Calculated properties

NiAu2In (P4/mmm) / r2SCAN+rVV10 / energy of formation 0.00 eV/atom
ordered TaW0.5Mo0.5C2 (P3m1) / DFT (LDA) (remark: doubtful: it includes the strain energy of another functional's geometry) / energy of formation -0.17 eV/atom
SrScInSnO6 (R3) / hybrid DFT (HSE06) / energy of formation -2.45 eV/atom
Al6P5Sb (P3m1) / PET-OMat-S (machine-learned potential) / energy of formation -0.50 eV/atom
SrPH (R3m) / PET-OMat-S (machine-learned potential) / energy of formation -0.77 eV/atom
NaYRuH6 (F-43m) / RPA@r2SCAN / energy of formation -0.52 eV/atom
Cs2K2CdP2 (R-3m) / SCAN+rVV10 / energy of formation -0.45 eV/atom
Ge4S3Se (P4/mmm) / DFT (r2SCAN) / energy of formation -0.14 eV/atom
RbCdInI6 (P312) / DFT (LDA) (remark: doubtful: it includes the strain energy of another functional's geometry) / energy of formation -1.03 eV/atom
Y3Fe2In (P4/mmm) / DFT (r2SCAN) (remark: doubtful: it relaxed to a cell whose proportions differ from the given one's by over 8%) / energy of formation -0.09 eV/atom
Ti4MoAl (P4/mmm) / PET-MAD-S 1.6 (machine-learned potential) / energy of formation -0.18 eV/atom
RhIn2 (Fm-3m) / WC / energy of formation -0.32 eV/atom
Ta2Nb2Ru (I4/mmm) / DFT (r2SCAN) / energy of formation -0.25 eV/atom
ordered In0.375Ga0.625P0.25As0.75 (R3m) / DFT (LDA) (remark: doubtful: it includes the strain energy of another functional's geometry) / energy of formation -0.25 eV/atom
ScAl4N5 (I4/m) / PET-MAD-S 1.6 (machine-learned potential) / energy of formation -1.57 eV/atom
Zr5TaIr2 (P-4m2) / hybrid DFT (HSE06) (remark: doubtful: it includes the strain energy of another functional's geometry) / energy of formation -0.46 eV/atom
Al3BNP3 (Cm) / SOGGA / energy of formation -0.37 eV/atom
CaAg2As2 (P-3m1) / AM05 (remark: doubtful: it includes the strain energy of another functional's geometry) / energy of formation -0.30 eV/atom
Ba2SrIn4O9 (R32) / AM05 (remark: doubtful: it includes the strain energy of another functional's geometry) / energy of formation -1.95 eV/atom
ordered In0.5Al0.5Sb0.25As0.75 (Cm) / r2SCAN+SOC / energy of formation -0.43 eV/atom
HfSnS2Se2 (C2/m) / rVV10 / energy of formation -0.90 eV/atom
CaCu2GaSi (I4mm) / LAK / energy of formation -0.31 eV/atom
MoRu3Si2 (P4/mmm) / hybrid DFT (HSE06) / energy of formation -0.61 eV/atom
V3Re2WP6 (P-31m) / RPA@r2SCAN / energy of formation -0.56 eV/atom
ordered HgS0.25Se0.25Te0.5 (I-42m) / BEEF-vdW / energy of formation -0.04 eV/atom
Zr6ScGa2C3 (C2/m) / DFT-PBEsol / energy of formation -0.64 eV/atom
Ti2AgCu (P4mm) / DFT-PBEsol / energy of formation -0.10 eV/atom
RhPtIrAl3 (P4mm) / DFT (LDA) / energy of formation -1.02 eV/atom
CaMgHfZrN4 (P2/m) / DFT (LDA) / energy of formation -1.84 eV/atom
Bi2InTe3SeCl (Cm) / DFT (r2SCAN) / energy of formation -0.47 eV/atom
NiAuBi3 (P21/m) / hybrid DFT (HSE06) / energy of formation -0.04 eV/atom
ordered Mg0.2Zn0.8S0.2Se0.8 (R3m) / DFT (r2SCAN) / energy of formation -0.98 eV/atom